Computed values

| Formula | System | Method | Remark | Result |
|---|---|---|---|---|
| non-crystalline SiO2 with 4.1 surface OH per nm² | reaction O-H* + (O)2BCl* → (O)3B* + HCl (later ligand exchange; following O-H* + BCl3 → O-BCl2* + HCl and then O-H* + O-BCl2* → (O)2BCl* + HCl; the grafted B is bonded to two O of the surface), surface cell area 1.45 nm² | rev-vdW-DF2//r2SCAN+rVV10 | r2SCAN+rVV10 missed its lab check on barriers; may be largely strain; one patch of a glass that a learned potential made | ΔE‡ (from the start of the path) 1.81 eV; backward barrier from the adsorbed products 0.52 eV |
| amorphous HfO2 with 6.7 OH per nm² | reaction FC6H4NH2 → FC6H4NH2* (which only swaps a proton with the surface), 1.19 nm² cell | rev-vdW-DF2//r2SCAN+rVV10 | r2SCAN+rVV10 missed its lab check on barriers; a lower path may exist; one patch of a glass that a learned potential made; the saddle may be that of another motion; the step only swaps a proton, and leaves the molecule whole | activation energy from the adsorbed state 1.16 eV; transition-state energy referenced to the reactants at infinite separation -0.03 eV |
| Si(001)-(2×1) with no spectator adsorbates around the reaction site | reaction Br* + H* → HBr(g) (recombinative desorption) at neighbouring atoms of two dimers in one row (Si-Br and Ge-H), surface cell area 2.36 nm² | RPBE//r2SCAN+rVV10 | r2SCAN+rVV10 missed its lab check on barriers; a state with two lone dangling bonds may have a lower, spin-polarized form; no saddle was found | ΔE‡ 1.55 eV |
| otherwise H-passivated Si(111) surface | reaction H2O(g) → OH* + H* (dissociative adsorption) at two neighbouring top atoms (bare Si and bare Si), surface cell area 1.15 nm² | HSE06-D3(BJ)//r2SCAN+rVV10 | r2SCAN+rVV10 missed its lab check on barriers; a lower path may exist | activation barrier relative to the adsorbed state 0.09 eV; apparent barrier referenced to separated reactants -0.68 eV; reverse activation barrier Ea(rev) 2.11 eV |
| clean TiN(100) | etch step NF3(g) → 2 F (each on 1 Ti) + NF (on 2 Ti) (NF3 breaking its N-F bond), surface unit cell of 1.16 nm² | r2SCAN+rVV10 | not checked against measurements; no saddle was found; the barrier from the intact adsorbed state is unknown | ΔE‡ relative to the initial state 0.00 eV |
| 2×1-reconstructed clean Ge(001) | reaction C2H4(g) → C2H4* (addition to dangling bonds; one C atom bonds to each site) at the two atoms of one dimer (bare Ge and bare Ge), surface cell area 2.56 nm² | RPBE//r2SCAN+rVV10 | r2SCAN+rVV10 missed its lab check on barriers | activation barrier relative to the adsorbed state 0.27 eV; apparent barrier referenced to separated reactants 0.21 eV; reverse activation barrier Ea(rev) 0.77 eV |
| Si(001)-(2×1)-H surface with the in-plane lattice strained −1.5% from its unstrained value | reaction C (second layer) + Si (top layer) → C (top layer) + Si (second layer) (direct exchange between the top two layers; the two bonded atoms swap places directly, with no adatom or vacancy to help), surface cell area 2.29 nm² | r2SCAN+rVV10 | not checked against measurements; a spin crossing wasn't calculated; a structure isn't fully relaxed; its electronic state is in doubt | ΔE‡ 3.14 eV; reverse activation barrier Ea(rev) 3.46 eV |
| β-Si3N4(0001) with 6.0 NH2 and 6.0 NH per nm² | reaction N-H* + SiMe3(NHSiMe3) → N-SiMe3* + SiMe3(NH2) (first ligand exchange), 1.50 nm² cell | rev-vdW-DF2//r2SCAN+rVV10 | r2SCAN+rVV10 missed its lab check on barriers | activation barrier relative to the adsorbed state 2.06 eV; apparent barrier referenced to separated reactants 1.51 eV; backward barrier from the adsorbed products 2.11 eV; ΔE‡_overall, largest rise from any state to a subsequent one, desorption step included 2.06 eV |